First-principles data

When CH3C adsorbed on Ru(10-11) is calculated with rev-vdW-DF2, the closest C(ads)–Ru(surf) contact is 2.12 Å, the r(C–C) within the adsorbate is 1.52 Å and the intra-adsorbate C–H bond length is 1.10 Å.